Compound; Symmetry; Case; Functional; Net spin on the atom (in its Voronoi cell) [electrons]
4H-SiC; No. 186; C_Si–S_C, 4H polytype, charge +1, spin 1/2, on the hexagonal site of C and the quasi-cubic site of Si, about Cs symmetry, nucleus: Si with 4 C at 1.87 to 1.95 Å, 3.06 Å from the atom with the most spin, mean of 2 alike; r2SCAN on HSE06 geometries; 0.016
monoclinic HfO₂; -; Ba_Hf–Cuᵢ, charge 0, spin 1/2, about C1 symmetry, nucleus: Hf with 7 O at 2.05 to 2.30 Å, 3.8 Å from the atom with the most spin; PBEsol on HSE06 geometries; 0.005